Compound; Space group; System; Theory; Remark; ¹⁷⁷Hf HFC principal value Aii (lowest in magnitude) [MHz]; Hafnium-177 hyperfine interaction tensor eigenvalue with the middle absolute value [MHz]; ¹⁷⁷Hf HFC principal value Aii (greatest in magnitude) [MHz]
HfO2; Pca21; Y on Hf's site next to a vacancy of O, charge +2, spin 1/2, on the O site with 3 Hf at a mean 2.10 Å, about C1 symmetry, nucleus: Hf with 7 O at 2.05 to 2.21 Å, 2.13 Å from the atom with the most spin; HSE06; "the electron may be partly the host's own; the isotropic part lacks core polarization"; -21.2; -22.7; -24.0